Calculated properties

Compound, System, Functional, Remark, Result
GeSe2 glass, "reaction Se-Se + H2S → Se-SH + H-Se of one molecule with one Se-Se bond, at one 2.36 Å bond picked as typical, with the attacked Se bonded to 1 Ge and 1 Se, and the leaving Se to 1 Se and 1 Ge at an angle of 101° to the bond", transition-state theory on r2SCAN+rVV10, not checked against measurements; a learned potential made the glass; other bonds change too; the highest of 2 saddles; a higher saddle may lie on the way; no tunnelling or back reaction, "base-10 logarithm of the ZPE-inclusive rate prefactor in s⁻¹ at 25 °C 12.5; lg k at 400 °C (rate constant k in s⁻¹, reactant molecule already beside the bond) -1.0; log₁₀ k_eff (effective rate per bond in s⁻¹, equilibrium with 1 bar gas, 400 °C) -6.1; base-10 logarithm of the ZPE-inclusive rate prefactor in s⁻¹ at 400 °C 12.3; lg k at 900 °C (rate constant k in s⁻¹, reactant molecule already beside the bond) 4.6; log₁₀ k_eff (effective rate per bond in s⁻¹, equilibrium with 1 bar gas, 900 °C) -1.1"
amorphous Si2N2O, "reaction Si-O + CH3OH → Si-OCH3 + H-O of one molecule with one Si-O bond, at one 1.61 Å bond picked as typical, with the attacked Si bonded to 3 O and 1 N, and the leaving O to 2 Si at an angle of 114° to the bond", transition-state theory on r2SCAN+rVV10, not checked against measurements; a learned potential made the glass; the attacked bond doesn't fully break; no tunnelling or back reaction, "base-10 logarithm of the ZPE-inclusive rate prefactor in s⁻¹ at 25 °C 14.3; lg k at 400 °C (rate constant k in s⁻¹, reactant molecule already beside the bond) -2.0; log₁₀ k_eff (effective rate per bond in s⁻¹, equilibrium with 1 bar gas, 400 °C) -24.6; base-10 logarithm of the ZPE-inclusive rate prefactor in s⁻¹ at 400 °C 13.6; lg k at 900 °C (rate constant k in s⁻¹, reactant molecule already beside the bond) 4.5; log₁₀ k_eff (effective rate per bond in s⁻¹, equilibrium with 1 bar gas, 900 °C) -12.8"
hydrogenated a-SiC containing 42 atom % H (Si40C44H60 supercell), "reaction Si-CH3 + CH3OH → Si-OCH3 + CH4 of one molecule with one Si-CH3 bond, one representative site: d(Si–C) = 1.86 Å, attacked Si neighbors 4 C, leaving C neighbors 3 H + 1 Si, ∠Si–C–X = 107°, 113°, 114° from this bond", transition-state theory on r2SCAN+rVV10, not checked against measurements; the glass is a bond-switching model; no tunnelling or back reaction, "base-10 logarithm of the ZPE-inclusive rate prefactor in s⁻¹ at 25 °C 14.1; lg k at 400 °C (rate constant k in s⁻¹, reactant molecule already beside the bond) -6.0; log₁₀ k_eff (effective rate per bond in s⁻¹, equilibrium with 1 bar gas, 400 °C) -17.9; base-10 logarithm of the ZPE-inclusive rate prefactor in s⁻¹ at 400 °C 13.2; lg k at 900 °C (rate constant k in s⁻¹, reactant molecule already beside the bond) 1.9; log₁₀ k_eff (effective rate per bond in s⁻¹, equilibrium with 1 bar gas, 900 °C) -8.7"
GeS2 glass, "reaction Ge-S + NH3 → Ge-NH2 + H-S of one molecule with one Ge-S bond, single 2.15 Å bond picked for low TS energy, attacked Ge 3-fold coordinated by S, leaving S 2-fold coordinated by Ge, bond angle at that S 105°", transition-state theory on r2SCAN+rVV10, not checked against measurements; a learned potential made the glass; the highest of 2 saddles; no tunnelling or back reaction, base-10 logarithm of the ZPE-inclusive rate prefactor in s⁻¹ at 900 °C 13.7
HfSiO4 glass, "reaction Si-O + NH3 → Si-NH2 + H-O of one molecule with one Si-O bond, single 1.6 Å bond picked for low TS energy, attacked Si 4-fold coordinated by O, leaving O 2-fold coordinated by Si, bond angle at that O 130°", transition-state theory on r2SCAN+rVV10, "not checked against measurements; a learned potential made the glass; other bonds change too; includes the molecule's move from another atom, where it may react more easily; the attacked bond doesn't fully break; no tunnelling or back reaction", base-10 logarithm of the ZPE-inclusive rate prefactor in s⁻¹ at 25 °C 15.4; base-10 logarithm of the ZPE-inclusive rate prefactor in s⁻¹ at 400 °C 14.1; base-10 logarithm of the ZPE-inclusive rate prefactor in s⁻¹ at 900 °C 13.7
methylated silica glass (SiCOH) with three Si atoms per methyl group (simulation cell Si30C10O55H30), "reaction Si-CH3 + CH3OH → Si-OCH3 + CH4 of one molecule with one Si-CH3 bond, one bond chosen as typical, d = 1.83 Å, attacked Si: O 1.61/1.62/1.64 Å, C 1.83 Å, leaving C: 3 H + 1 Si, at 110/111/112° to the bond", transition-state theory on r2SCAN+rVV10, not checked against measurements; the glass is a bond-switching model; no tunnelling or back reaction, "base-10 logarithm of the ZPE-inclusive rate prefactor in s⁻¹ at 25 °C 15.0; lg k at 400 °C (rate constant k in s⁻¹, reactant molecule already beside the bond) 0.7; log₁₀ k_eff (effective rate per bond in s⁻¹, equilibrium with 1 bar gas, 400 °C) -7.1; base-10 logarithm of the ZPE-inclusive rate prefactor in s⁻¹ at 400 °C 13.7; lg k at 900 °C (rate constant k in s⁻¹, reactant molecule already beside the bond) 5.8; log₁₀ k_eff (effective rate per bond in s⁻¹, equilibrium with 1 bar gas, 900 °C) -2.1"
amorphous SiOCN with 11% H (modelled as Si40O40N18C10H14), "reaction Si-C + H2S → Si-SH + H-C of one molecule with one Si-C bond, at one 1.88 Å bond picked as typical, with the attacked Si bonded to 2 O, 1 N and 1 C, and the leaving C to 2 H and 2 Si at angles of 106°, 106° and 129° to the bond", transition-state theory on r2SCAN+rVV10, not checked against measurements; the glass is a bond-switching model; no tunnelling or back reaction, "base-10 logarithm of the ZPE-inclusive rate prefactor in s⁻¹ at 25 °C 14.6; lg k at 400 °C (rate constant k in s⁻¹, reactant molecule already beside the bond) -1.1; log₁₀ k_eff (effective rate per bond in s⁻¹, equilibrium with 1 bar gas, 400 °C) -13.1; base-10 logarithm of the ZPE-inclusive rate prefactor in s⁻¹ at 400 °C 13.7; lg k at 900 °C (rate constant k in s⁻¹, reactant molecule already beside the bond) 4.9; log₁₀ k_eff (effective rate per bond in s⁻¹, equilibrium with 1 bar gas, 900 °C) -5.2"
non-crystalline SiOₓ of composition x = 1.75 (Si40O70 cell), "reaction Si-O + HCl → Si-Cl + H-O of one molecule with one Si-O bond, one site chosen for a low TS energy: bond length 1.65 Å, Si under attack bound to 3 O and 1 Si, departing O bound to 2 Si, ∠Si–O–Si = 146°", transition-state theory on r2SCAN+rVV10, "not checked against measurements; the glass is a bond-switching model; rough, as the saddle's unstable mode wasn't resolved; no tunnelling or back reaction", base-10 logarithm of the ZPE-inclusive rate prefactor in s⁻¹ at 900 °C 11.6
porous methylated silica glass (SiCOH) containing two CH3 groups per three Si (modeled by Si27C18O45H54), "reaction Si-CH3 + CH3OH → Si-OCH3 + CH4 of one molecule with one Si-CH3 bond, attack on Si bonded to 3 O and 1 C, cleaving one 1.84 Å bond to C that carries 3 H and 1 Si, at 111°, 111° and 112° to that bond, site chosen for low TS energy", transition-state theory on r2SCAN+rVV10, not checked against measurements; the glass is a bond-switching model; no tunnelling or back reaction, "base-10 logarithm of the ZPE-inclusive rate prefactor in s⁻¹ at 25 °C 13.2; lg k at 400 °C (rate constant k in s⁻¹, reactant molecule already beside the bond) -3.2; log₁₀ k_eff (effective rate per bond in s⁻¹, equilibrium with 1 bar gas, 400 °C) -6.2; base-10 logarithm of the ZPE-inclusive rate prefactor in s⁻¹ at 400 °C 12.1; lg k at 900 °C (rate constant k in s⁻¹, reactant molecule already beside the bond) 3.0; log₁₀ k_eff (effective rate per bond in s⁻¹, equilibrium with 1 bar gas, 900 °C) -1.4"
GeO2 glass, "reaction Ge-O + HCl → Ge-Cl + H-O of one molecule with one Ge-O bond, single 1.75 Å bond picked for low TS energy, attacked Ge 4-fold coordinated by O, leaving O 2-fold coordinated by Ge, bond angle at that O 119°", transition-state theory on r2SCAN+rVV10, "not checked against measurements; a learned potential made the glass; other bonds change too; the highest of 3 saddles; rough, as the saddle's unstable mode wasn't resolved; a higher saddle may lie on the way; no tunnelling or back reaction", "base-10 logarithm of the ZPE-inclusive rate prefactor in s⁻¹ at 25 °C 11.7; lg k at 400 °C (rate constant k in s⁻¹, reactant molecule already beside the bond) 8.4; log₁₀ k_eff (effective rate per bond in s⁻¹, equilibrium with 1 bar gas, 400 °C) 5.3; base-10 logarithm of the ZPE-inclusive rate prefactor in s⁻¹ at 400 °C 11.4; lg k at 900 °C (rate constant k in s⁻¹, reactant molecule already beside the bond) 9.6; log₁₀ k_eff (effective rate per bond in s⁻¹, equilibrium with 1 bar gas, 900 °C) 5.3"
Zn2SiO4 glass, "reaction Zn-O + NH3 → Zn-NH2 + H-O of one molecule with one Zn-O bond, one 2.01 Å site chosen for low transition-state and product energies, attacked Zn having 4 O nearest neighbours, leaving O having 1 Si and 2 Zn, at angles of 94° and 143° to the bond", transition-state theory on r2SCAN+rVV10, "not checked against measurements; a learned potential made the glass; other bonds change too; includes the molecule's move from another atom, where it may react more easily; leaves out any barrier to the bond's final parting; no tunnelling or back reaction", base-10 logarithm of the ZPE-inclusive rate prefactor in s⁻¹ at 25 °C 14.1; base-10 logarithm of the ZPE-inclusive rate prefactor in s⁻¹ at 400 °C 13.1; base-10 logarithm of the ZPE-inclusive rate prefactor in s⁻¹ at 900 °C 12.9
"SiN:H (Si-rich, amorphous, H content 13 at.%, model Si52N56H16)", "reaction Si-H + HCl → Si-Cl + H2 of one molecule with one Si-H bond, one site selected as typical, initial bond length 1.48 Å, attacked Si linked to 1 H and 3 N, leaving-group H to 1 Si", transition-state theory on r2SCAN+rVV10, not checked against measurements; the glass is a bond-switching model; no tunnelling or back reaction, base-10 logarithm of the ZPE-inclusive rate prefactor in s⁻¹ at 900 °C 13.1